HfN (Fm-3m), vacancy-mediated tin diffusion, occupying the N lattice site, associated with a missing N atom / r2SCAN meta-GGA (remark: not checked against measurements; activation energies built on it missed their lab check) / 3D migration barrier: 3.09 eV / E_saddle,max (solute hops) − E_min (solute–vacancy pair): 2.69 eV
(111) face of silicon with every top atom singly terminated by hydrogen and a subsequent HF loading of 1.7 nm⁻², recoil ejection of H from the surface, momentum imparted along the outward normal to the topmost atom, H, held to the surface by 1 H-Si bond, 1.15 nm² surface cell at 0 K / r2SCAN meta-GGA (remark: Bader's method divides the host's own bonds unreliably) / mean Bader charge on the bonded Si neighbors before the kick: 2.07 e
hafnon (HfSiO4), nitrogen replacing oxygen paired with phosphorus replacing silicon, q = 0 / r2SCAN meta-GGA (remark: such values missed their lab check) / initial-state O 1s core-level binding energy shift relative to the pristine crystal for an atom 1.9 Å from the defect center: 0.55 eV / initial-state O 1s core-level shift (CLS) in binding energy vs. pristine bulk, mean over 2 atoms 2.1 Å from the defect centre: 0.64 eV / initial-state O 1s core-level shift (CLS) in binding energy vs. pristine bulk, mean over 2 atoms 3.0 Å from the defect centre: -0.06 eV / initial-state O 1s core-level shift (CLS) in binding energy vs. pristine bulk, mean over 2 atoms 3.1 Å from the defect centre: -0.10 eV / initial-state O 1s core-level binding energy shift relative to the pristine crystal for an atom 3.2 Å from the defect center: -0.06 eV / initial-state O 1s core-level binding energy shift relative to the pristine crystal for an atom 3.4 Å from the defect center: 0.02 eV
additional F atom in a-W64B20N16, one model cell, saddle point controlling the easiest unbounded migration path, neighbouring B (1.95 Å) and W (2.01, 2.10 Å), no ZPE / PBEsol on rescaled r²SCAN geometries (remark: not checked against measurements; one hop may have a higher saddle; for H in metallic glasses such barriers are mostly above the measured ones; a learned potential made the glass) / activation energy for permeation per atom relative to F2 gas: 0.63 eV
N adsorbed on clean Rh(100), coverage 13.9 nm⁻², reaction N(g) → N(surface), lateral cell area of 1.15 nm² / RPBE//r²SCAN+rVV10 (remark: r2SCAN+rVV10 missed its lab check; a rebuilt layer, which a real surface needn't reach; r2SCAN+rVV10's magnetism here may be an artefact) / mean ΔE_rxn from zero up to this coverage: -4.46 eV
In-Zn-O in the amorphous phase (In:Zn at. ratio 1:1), O atom (neighbours Zn at 1.92 Å (which has 3 O), In at 2.21 Å (6 O), In at 2.22 Å (5 O), In at 2.48 Å (4 O); 2.47 Å from the defect) at an O vacancy holding one H (charge +1; as H on metal; the missing O was bonded to 1 In and 2 Zn; nearest metals Zn at 1.8 Å, In at 2.1 Å, Zn at 2.4 Å, Zn at 3.4 Å and Zn at 3.5 Å) / r2SCAN meta-GGA (remark: not checked against measurements; a learned potential made the glass; the structure isn't a minimum in HSE06; without the cell's charged background, about 0.2 eV higher per unit of positive charge; with the core hole its sign may differ) / O 1s binding energy shift in the initial-state approximation, relative to the O mean in the pristine film: 0.23 eV / O 1s BE shift (initial state only, same atom, defective minus pristine): 0.59 eV
amorphous In-Ga-Zn oxide (In:Ga:Zn = 1:4:1), Zn atom (bonded to 4 O; 3.82 Å from the defect) at an O vacancy holding one H (charge +1; as H on metal; the missing O was bonded to 3 Ga and 1 Zn; nearest metals Ga at 1.8 Å, Ga at 2.0 Å, Ga at 2.4 Å, Zn at 2.6 Å and Ga at 3.6 Å) / LAK on r²SCAN geometries (remark: such values missed their lab check; a learned potential made the glass) / C_Q (e²qQ/h) of ⁶⁷Zn: -29.8 MHz
monoclinic P21/c Hf0.25Zr0.75O2 with 6.25% cation-site Gd doping and 1.56% of O sites vacant for charge compensation, zero external stress, random alloy modelled by one Zr23Hf7Gd2O63 SQS / DFT-LDA (remark: not checked against measurements) / energy relative to the polar orthorhombic Pca2_1 phase: -28.9 meV per formula unit
cubic AlSb, interstitial silicon, q = +2 / PBEsol (partly with r²SCAN force constants) + T-matrix (remark: not checked against measurements; the defect's scattering is probably a little low; a charged defect's resonance can depend on the cell's size) / frequency of the lowest phonon-scattering resonance, sharp or broad, determined from scattering phase shifts: 3.2 THz
gas-phase protolysis Ni(tmeda)Cl2 + HN(CH3)2 → Ni(N(CH3)2)(tmeda)Cl + HCl, tmeda: tetramethylethylenediamine / collision-limit rate theory on PW6B95-D3(BJ)//ωB97X-D3(BJ) (remark: the same calculation in ωB97M-V missed its lab check on rates; no saddle was found, and the real rate may be far lower) / log10 of the upper-bound bimolecular rate constant in cm³/(molecule·s) at 100 °C (high-pressure limit): -31.5 / log10 of the upper-bound bimolecular rate constant in cm³/(molecule·s) at 200 °C (high-pressure limit): -27.1 / log10 of the upper-bound bimolecular rate constant in cm³/(molecule·s) at 300 °C (high-pressure limit): -24.1 / log10 of the upper-bound bimolecular rate constant in cm³/(molecule·s) at 400 °C (high-pressure limit): -22.1
reaction Sc(N(CH3)2)3(g) + SiH4(g) → ScSi(s) + 3 CH3NCH2(g) + 7/2 H2(g) / optB88-vdW//rev-vdW-DF2 (remark: this method missed its lab check, putting depositions too far uphill) / ΔE_rxn (electronic): 2.78 eV / thermodynamic driving force as ΔG of reaction at 200 °C, each gas at 1 bar: -0.52 eV / thermodynamic driving force as ΔG of reaction at 300 °C, each gas at 1 bar: -1.10 eV / thermodynamic driving force as ΔG of reaction at 400 °C, each gas at 1 bar: -1.68 eV
single layer of SnS-type SnSiSSe with Si and S in the upper sublayer and Sn and Se in the lower sublayer, polar initial guess, then relaxed / HSE06 on r²SCAN+rVV10 geometries (remark: not checked against measurements; another form is lower than the polar one) / calculated Eg: 1.3 eV
Ta((CH3)3CN) adsorbed on Al-terminated Al3Ta(110) precovered with 17.2 Al per nm², simulation cell of 1.4 nm² in the surface plane / optB88-vdW//rev-vdW-DF2 (remark: the same calculation in rev-vdW-DF2 missed its lab check on clean surfaces; the surface itself rearranges; the layer rearranges into a higher form than its reference, and a lower one may exist; an adsorbed state may be short-lived) / reaction energy to form it from solid tantalum and gaseous CH4, NH3 and H2: 2.59 eV / ΔΔE_ads vs. clean surface (positive = weaker binding): -0.24 eV
the reaction Ru(CH3CH(CH2)CH3)Cl3* → Ru(CH3C(CH2)CH3)Cl3* + H* on Al/Ru-terminated RuAl(110) / rev-vdW-DF2 (remark: this method missed its lab check; close to its periodic image, so may depend on the cell's size) / activation energy (Ea) relative to the adsorbed reactant state: 0.62 eV
an adlayer of Al(CH3) on Al-terminated Ni2Al3(10-11), 1.21 nm² cell / rev-vdW-DF2 (remark: not checked against measurements) / integral formation energy per adsorbate at 0.8 nm⁻², Al(s)/CH4(g)/H2(g) references: -0.04 eV / integral formation energy per adsorbate at 4.1 nm⁻², Al(s)/CH4(g)/H2(g) references: -0.02 eV / integral formation energy per adsorbate at 5.8 nm⁻², Al(s)/CH4(g)/H2(g) references: -0.05 eV / integral formation energy per adsorbate at 8.3 nm⁻², Al(s)/CH4(g)/H2(g) references: 0.01 eV / integral formation energy per adsorbate at 9.1 nm⁻², Al(s)/CH4(g)/H2(g) references: 0.19 eV / integral formation energy per adsorbate at 9.9 nm⁻², Al(s)/CH4(g)/H2(g) references: 0.35 eV
Bi_3/ML-MoSe2 (ML = monolayer), unreacted on the surface / DFT (PBEsol) (remark: the same calculation in r2SCAN+rVV10 missed its lab check) / total energy difference, heaped or upright configuration minus flat-lying configuration: 1.26 eV